Within SevenNet-0 (machine-learned potential), MoNiSi [F-43m] is found to have a wavenumber of the lowest-lying optical phonon at the Brillouin zone centre (negative if imaginary) of 188.4 1/cm. SnOSe [P213] was studied in GGA-PBEsol, where its wavenumber of the lowest-lying optical phonon at the Brillouin zone centre (negative if imaginary) equals 87.42 1/cm. Within PBE+D3(BJ), ZrSSe [C2/m, no. 12] is found to have a wavenumber of the lowest-lying optical phonon at the Brillouin zone centre (negative if imaginary) of 65.78 1/cm. smithsonite (ZnCO₃) [R3̄c, no. 167] was studied in RPBE, where its wavenumber of the lowest-lying optical phonon at the Brillouin zone centre (negative if imaginary) equals 147.1 1/cm. Within MACE-MPA-0 (machine-learned potential), HfCrC [Pnma] is found to have a wavenumber of the lowest-lying optical phonon at the Brillouin zone centre (negative if imaginary) of 49.00 1/cm. Pb₆MgSe₇ [R3̄m, no. 166] was studied in MACE-MPA-0 (machine-learned potential), where its wavenumber of the lowest-lying optical phonon at the Brillouin zone centre (negative if imaginary) equals 22.59 1/cm. B20 FeSi ([111] axis strained by -4.5%, remaining dimensions unchanged) was studied in GGA-PBEsol, where its wavenumber of the lowest-lying optical phonon at the Brillouin zone centre (negative if imaginary) equals 219.5 1/cm. Within PET-MAD-S 1.6 (machine-learned potential), Ag₃SBr [R3, no. 146] is found to have a wavenumber of the lowest-lying optical phonon at the Brillouin zone centre (negative if imaginary) of 33.31 1/cm. Mg₄HfN₄ [P4̄3m, no. 215] was studied in TPSS, where its wavenumber of the lowest-lying optical phonon at the Brillouin zone centre (negative if imaginary) equals 196.5 1/cm. GeSi₄C [P3m1, no. 156] was studied in GFN1-xTB (tight binding), where its wavenumber of the lowest-lying optical phonon at the Brillouin zone centre (negative if imaginary) equals 74.53 1/cm. Within PET-OMat-S (machine-learned potential), LaVN2 [P4/mmm] (remark: not the ground state) is found to have a wavenumber of the lowest-lying optical phonon at the Brillouin zone centre (negative if imaginary) of -362.6 1/cm. Within GGA-PBE, Mg₅ZnO₆ [R3, no. 146] is found to have a wavenumber of the lowest-lying optical phonon at the Brillouin zone centre (negative if imaginary) of 144.5 1/cm. rutile-type ZrO2 [P42/mnm] was studied in r²SCAN, where its wavenumber of the lowest-lying optical phonon at the Brillouin zone centre (negative if imaginary) equals 117.4 1/cm, its average electronic part of the relative permittivity equals 4.670, its directionally averaged long-wavelength refractive index equals 2.161 and its birefringence n∥ − n⊥ relative to the optic axis equals 0.130. Measurements on ZrO2 (baddeleyite, P21/c) find a size of the birefringence of 0.07 (greatest minus least index). Measurements on ZrO2 (phase not stated) find an electronic permittivity of 4.84 and a refractive index of 2.19. Within PET-MAD-S 1.6 (machine-learned potential), ordered In₀.₅Ga₀.₅As [P3m1, no. 156] (biaxial ε∥ = +1.5%, (112̄0) plane) is found to have a wavenumber of the lowest-lying optical phonon at the Brillouin zone centre (negative if imaginary) of 55.79 1/cm. Within GGA-PBE, YCoGa₅ [P4/mmm, no. 123] (at 6 gigapascals) is found to have a wavenumber of the lowest-lying optical phonon at the Brillouin zone centre (negative if imaginary) of 90.64 1/cm. WIrCoAl [P4mm, no. 99] was studied in GGA-PBEsol, where its wavenumber of the lowest-lying optical phonon at the Brillouin zone centre (negative if imaginary) equals 132.3 1/cm. Within GGA-PBEsol, NaLiTa2O6 [Fm-3m] is found to have a wavenumber of the lowest-lying optical phonon at the Brillouin zone centre (negative if imaginary) of -201.5 1/cm, an average electronic part of the relative permittivity of 5.281, a directionally averaged long-wavelength refractive index of 2.298 and a birefringence n∥ − n⊥ relative to the optic axis of 0.000. Within GGA-PBEsol, BAlP₂ [P4̄m2, no. 115] (+1.5% [110]/[001] shear strain) is found to have a wavenumber of the lowest-lying optical phonon at the Brillouin zone centre (negative if imaginary) of 178.3 1/cm. Within GGA-PBEsol, Na₂HCl [R3̄m, no. 166] (biaxial ε∥ = -2.4%, (0001) plane) is found to have a wavenumber of the lowest-lying optical phonon at the Brillouin zone centre (negative if imaginary) of 137.0 1/cm and an average electronic part of the relative permittivity of 2.881. Within SevenNet-l3i5 (machine-learned potential), Mg₂CdZnO₄ [R3m, no. 160] is found to have a wavenumber of the lowest-lying optical phonon at the Brillouin zone centre (negative if imaginary) of 90.62 1/cm. LuF₃ [P3̄m1, no. 164] was studied in LDA, where its wavenumber of the lowest-lying optical phonon at the Brillouin zone centre (negative if imaginary) equals 128.0 1/cm. Within r²SCAN, rhombohedral Bi (biaxial ε∥ = -1.5%, (0001) plane) is found to have a wavenumber of the lowest-lying optical phonon at the Brillouin zone centre (negative if imaginary) of 95.19 1/cm. Within PET-OMat-S (machine-learned potential), In₇N₂P₃As₂ [Imm2, no. 44] is found to have a wavenumber of the lowest-lying optical phonon at the Brillouin zone centre (negative if imaginary) of 35.51 1/cm. LaHg₂ [P6/mmm, no. 191] was studied in GGA-PBEsol (remark: doubtful), where its wavenumber of the lowest-lying optical phonon at the Brillouin zone centre (negative if imaginary) equals 46.87 1/cm.